crystal	space group	system	theory	remark	result
L10 iron platinum	P4/mmm, tetragonal	(110)-oriented surface, 11.4 Å film	DFT (LDA)	-	density of states within about 0.2 eV of the Fermi energy 0.931 states/eV per atom; maximum local spin moment 2.968 μB
W-Re compound W3Re	Immm, orthorhombic	(010)-oriented surface, 4.4 Å film	DFT (r2SCAN)	-	density of states within about 0.2 eV of the Fermi energy 0.736 states/eV per atom
Zr2N2O	-	(001) slab, about 8 Å thick (on the ordered crystal's own axes), with Se for the outermost O	DFT-PBEsol	-	density of states within about 0.2 eV of the Fermi energy 0.099 states/eV per atom
FeB4	Pnnm	(010) surface, 7.9 Å film	r2SCAN+rVV10	doubtful	density of states within about 0.2 eV of the Fermi energy 0.335 states/eV per atom
MnPdTe2	P-3m1	(11-20) surface, 8.3 Å film	DFT-PBEsol	-	density of states within about 0.2 eV of the Fermi energy 0.491 states/eV per atom; spin polarization P close to the Fermi level 9.77 %; maximum local spin moment 3.539 μB
Ir-Pd compound IrPd3	P21/m, monoclinic	(010)-oriented surface, 5.8 Å film	PW91	-	density of states within about 0.2 eV of the Fermi energy 1.865 states/eV per atom
CoSBr	Pmmn	sheet, 2 layers	vdW-DF-cx	-	density of states within about 0.2 eV of the Fermi energy 0.286 states/eV per atom
NiAgAl2	C2/m	(010) surface, 8.5 Å film	vdW-DF	-	density of states within about 0.2 eV of the Fermi energy 0.549 states/eV per atom
FeB-type titanium monosilicide	Pnma, orthorhombic	(001)-oriented surface, 5.0 Å film	WC	-	density of states within about 0.2 eV of the Fermi energy 1.261 states/eV per atom
ordered Si1.5Sn0.5C	P3m1, trigonal	-	DFT (r2SCAN)	-	density of states within about 0.2 eV of the Fermi energy 0.045 states/eV per atom
Ag-Al compound AgAl	P-6m2, hexagonal	(11-20)-oriented surface, 10.2 Å film	DFT-PBE	-	density of states within about 0.2 eV of the Fermi energy 0.283 states/eV per atom
ZrTiN2	P-6m2	-	DFT (LDA)	-	density of states within about 0.2 eV of the Fermi energy 0.290 states/eV per atom